When Zn on Cu's site next to interstitial H in Cu2O [Pn-3m] (charge 0, atom: Cu with 2 O at 1.88 to 1.90 Å and 1 H at 1.94 Å, 1.9 Å from the defect) is calculated with r2SCAN ΔSCF (remark: such values missed their lab check, which had only other elements), the Cu 2p BE shift vs. pristine crystal is -0.38 eV, the Cu 2p BE shift due to initial-state effects, relative to the perfect lattice is -0.36 eV and the final-state contribution to the Cu 2p core-level shift relative to the perfect crystal is -0.02 eV.